Simulation summary

| Compound | Symmetry | Case | measured | Method | Remark | Result |
|---|---|---|---|---|---|---|
| Cd<sub>2</sub>SeTe | P4/nmm | - | - | r2SCAN meta-GGA | - | electronic DOS in a window of about ±0.2 eV centered on the Fermi energy 0.212 states/eV per atom |
| Ga<sub>3</sub>Al<sub>2</sub>N<sub>4</sub>Sb | Cm | - | - | GGA-PBEsol | - | electronic DOS in a window of about ±0.2 eV centered on the Fermi energy 0.157 states/eV per atom |
| intermetallic LuV<sub>2</sub> | P6/mmm | - | - | AM05 | - | electronic DOS in a window of about ±0.2 eV centered on the Fermi energy 1.231 states/eV per atom; mean magnitude of the group velocity on the Fermi surface 2.321 10⁵ m/s |
| intermetallic ReFe<sub>5</sub>Ni | R3m | - | - | GGA-PBEsol | - | electronic DOS in a window of about ±0.2 eV centered on the Fermi energy 1.338 states/eV per atom; spin polarization near E<sub>F</sub> -2.32 %; largest atomic spin magnetic moment 2.462 μ_B |
| zirconium titanium vanadium nitride (ZrTiVN<sub>3</sub>) | P3m1 | biaxially strained by -1.5% in the (11-20) plane | - | GGA-PBEsol | - | electronic DOS in a window of about ±0.2 eV centered on the Fermi energy 0.503 states/eV per atom; strain energy E<sub>s</sub> 8.135 meV/atom; ⟨σ<sub>∥</sub>⟩ (tension positive) -8.791 GPa |
| Fe3Se4 | C2/m | - | ordered moment 2.27 μB (monoclinic, pseudo NiAs type, powder, for Fe, 4.2 K, Fe(2) site, 4(i), neutron diffraction) | WC | - | electronic DOS in a window of about ±0.2 eV centered on the Fermi energy 0.860 states/eV per atom; spin polarization near E<sub>F</sub> -18.79 %; largest atomic spin magnetic moment 1.115 μ_B |
| VTe2 | R3m | at 0.5 GPa | - | DFT-LDA | - | electronic DOS in a window of about ±0.2 eV centered on the Fermi energy 0.639 states/eV per atom; mean magnitude of the group velocity on the Fermi surface 2.228 10⁵ m/s; spin polarization near E<sub>F</sub> -33.73 %; largest atomic spin magnetic moment 0.723 μ_B |
| Sc3C2 | R-3m | at 10 GPa | - | revTPSS | - | electronic DOS in a window of about ±0.2 eV centered on the Fermi energy 0.479 states/eV per atom |
| vanadium chromium ruthenium nitride (V<sub>2</sub>CrRuN<sub>4</sub>) | P3m1 | -1.2% strain applied along the [1-100] axis | - | r2SCAN meta-GGA | - | electronic DOS in a window of about ±0.2 eV centered on the Fermi energy 0.586 states/eV per atom; strain energy E<sub>s</sub> 1.984 meV/atom; σ (uniaxial, tension positive) -5.946 GPa |
| intermetallic NbNi<sub>3</sub> | Pmmn | -3% strain applied along the [100] axis | - | r2SCAN meta-GGA | - | electronic DOS in a window of about ±0.2 eV centered on the Fermi energy 0.616 states/eV per atom; strain energy E<sub>s</sub> 10.61 meV/atom; σ (uniaxial, tension positive) -9.282 GPa |
| MgGa2Te4 | I422 | at 4 GPa | - | GGA-PBEsol | - | electronic DOS in a window of about ±0.2 eV centered on the Fermi energy 0.106 states/eV per atom |
| A15 Mo<sub>3</sub>Ge | Pm-3n | at a pressure of 6 GPa | - | GGA-PBEsol | doubtful | electronic DOS in a window of about ±0.2 eV centered on the Fermi energy 0.510 states/eV per atom |
| intermetallic HgScAu | P-62m | - | - | r²SCAN+SOC | - | electronic DOS in a window of about ±0.2 eV centered on the Fermi energy 0.608 states/eV per atom |
| Sn<sub>2</sub>GePb | P-6m2 | biaxially strained by +1.6% in the (10-10) plane | - | GGA-PBEsol | - | electronic DOS in a window of about ±0.2 eV centered on the Fermi energy 0.202 states/eV per atom; strain energy E<sub>s</sub> 3.619 meV/atom; ⟨σ<sub>∥</sub>⟩ (tension positive) 1.159 GPa |
| Pb<sub>2</sub>GeZnTe<sub>4</sub> | Cmmm | - | - | GGA-PBEsol | - | electronic DOS in a window of about ±0.2 eV centered on the Fermi energy 0.211 states/eV per atom |
| TaZnTl2 | P4/mmm | - | - | GGA-PBEsol | - | electronic DOS in a window of about ±0.2 eV centered on the Fermi energy 0.638 states/eV per atom; mean magnitude of the group velocity on the Fermi surface 4.908 10⁵ m/s |